Compound  Symmetry  lab value  Method  Formation energy [eV per atom]
CuMo$_3$S$_3$  P6$_3$/mmc  -  r2SCAN  -0.53
ZnTe  P6422  ZnTe (F-43m): formation enthalpy = -117.6 kJ/mol  HSEsol  -0.44
Sr$_2$CaSnSe$_4$  Cm  -  r2SCAN  -1.87
BaNi$_3$O$_6$  C2/m  -  r2SCAN  -1.50
PaFe$_2$P$_2$  I4/mmm  -  r2SCAN  -0.80
GdPt$_7$  Fm-3m  -  PBE  -0.44
In$_3$GaP$_4$  Pmn2$_1$  -  r2SCAN  -0.40
Tm(OH)3  Pc  -  optB86b-vdW  -2.04